Simulation summary

Crystal, Space group, System, Method, Remark, Result
Cu2NiAl3 intermetallic, P4/mmm, -, PBEsol, -, lowest zone-center optical phonon frequency (negative if imaginary) 127.0 cm⁻¹; spectral reflectance at 589 nm 66.31 %; extinction coefficient at 589 nm 4.288; extinction coefficient at 193 nm 2.191
Ta5WCo4, P4/mmm, -, EAM (force field), -, lowest zone-center optical phonon frequency (negative if imaginary) 49.29 cm⁻¹
Y3Pd2Al intermetallic, P4/mmm, -, SevenNet-0 (machine-learned potential), -, lowest zone-center optical phonon frequency (negative if imaginary) 42.87 cm⁻¹
Bi4 Sb3 Se1, Pm, -, PBEsol, -, lowest zone-center optical phonon frequency (negative if imaginary) 23.43 cm⁻¹
ordered In0.5Al0.5As, P3m1, -3% biaxial strain parallel to (11-20), PET-OMAD-S (machine-learned potential), -, lowest zone-center optical phonon frequency (negative if imaginary) 43.79 cm⁻¹
NbMoSe4 (niobium molybdenum selenide), Cmm2, -, GFN1-xTB (tight binding), doubtful: it relaxed to a cell whose proportions differ from the given one's by over 8%, lowest zone-center optical phonon frequency (negative if imaginary) 83.38 cm⁻¹
Al1 As1 P1 Tl1, I41md, -, PET-MAD-S 1.6 (machine-learned potential), -, lowest zone-center optical phonon frequency (negative if imaginary) -105.1 cm⁻¹
CdZn3SnO6 (cadmium zinc tin oxide), R3m, -, SevenNet-0 (machine-learned potential), -, lowest zone-center optical phonon frequency (negative if imaginary) 43.46 cm⁻¹
ZrOsCoGa intermetallic, F-43m, -, PET-OMat-S (machine-learned potential), -, lowest zone-center optical phonon frequency (negative if imaginary) 166.5 cm⁻¹
Nb3Ru4Ge4 (niobium ruthenium germanide), Immm, -, SevenNet-l3i5 (machine-learned potential), doubtful: it relaxed to a cell whose proportions differ from the given one's by over 8%, lowest zone-center optical phonon frequency (negative if imaginary) 43.75 cm⁻¹
NaLi2YP2 (sodium lithium yttrium phosphide), P-3m1, -, PBEsol, -, lowest zone-center optical phonon frequency (negative if imaginary) 139.8 cm⁻¹
ordered Mg0.5Hg0.5Te, Pmn21, -, PET-OMAD-S (machine-learned potential), -, lowest zone-center optical phonon frequency (negative if imaginary) 10.06 cm⁻¹
Co2PtPdNi4, Pmm2, -, MACE-MPA-0 (machine-learned potential), -, lowest zone-center optical phonon frequency (negative if imaginary) 103.2 cm⁻¹
LiZrPt2 intermetallic, P4/mmm, -, PBEsol, -, lowest zone-center optical phonon frequency (negative if imaginary) 105.6 cm⁻¹
La5Bi4As (lanthanum bismuth arsenide), Immm, -, SevenNet-0 (machine-learned potential), -, lowest zone-center optical phonon frequency (negative if imaginary) 28.10 cm⁻¹
Ca2MgAg4In3 intermetallic, P-4m2, -, PBEsol, -, lowest zone-center optical phonon frequency (negative if imaginary) 40.42 cm⁻¹
RbKBrI, P4/mmm, -, PET-OMat-S+D3(BJ) (machine-learned potential), -, lowest zone-center optical phonon frequency (negative if imaginary) 25.92 cm⁻¹
KGaBiH (potassium gallium bismuth hydride), P3m1, -, PBEsol, -, lowest zone-center optical phonon frequency (negative if imaginary) 91.20 cm⁻¹
Cu2 K1 Na1 P2 Rb2, Pm, -, PET-OMat-S (machine-learned potential), -, lowest zone-center optical phonon frequency (negative if imaginary) 58.11 cm⁻¹
Mn3Fe3Pt2Ni4 intermetallic, P2/m, -, SevenNet-l3i5 (machine-learned potential), doubtful: it relaxed to a cell whose proportions differ from the given one's by over 8%, lowest zone-center optical phonon frequency (negative if imaginary) 67.59 cm⁻¹
TiTaRu2Ga4, P4mm, -, PET-OMat-S (machine-learned potential), -, lowest zone-center optical phonon frequency (negative if imaginary) 51.98 cm⁻¹
Be4CdSe2Te3, R3m, -, PET-OMat-S (machine-learned potential), -, lowest zone-center optical phonon frequency (negative if imaginary) 35.22 cm⁻¹
Cs1 Na1 Se1 Te1, P3m1, -, PET-OMat-S (machine-learned potential), -, lowest zone-center optical phonon frequency (negative if imaginary) -29.23 cm⁻¹
Zr2Ti2Cr3N7, R3m, -, PET-OMat-S (machine-learned potential), -, lowest zone-center optical phonon frequency (negative if imaginary) 77.93 cm⁻¹